Crystal; Space group; Case; Functional; Remark; Defect formation enthalpy ΔHf [eV]
W2MoGe2Si4; Fmm2; neutral Ge-on-Si antisite (next to 4 Ge, 1 Mo, 1 Si and 4 W), 27-atom cell, from the pure elements; LDA; doubtful: it includes the strain energy of another functional's geometry; 0.6